Computed values

formula; symmetry; system; functional; remark; d_min(Ni–X) in bulk, X = any neighboring atom, charge state 0 [Å]; Löwdin charge of Ni in the bulk, charge state 0 [e]; relaxation volume in the bulk, charge state 0 [Å³]
Si; Fd-3m; interstitial nickel atom at a pure-edge Lomer dislocation, Burgers vector 1/2⟨110⟩, line along ⟨110⟩, glide plane (001), core structure: 5/7 ring, one defect per 15.4 Å of line; DFT (r2SCAN); the crystal between the cell's cores is strongly sheared; 2.29; 0.51; 4.3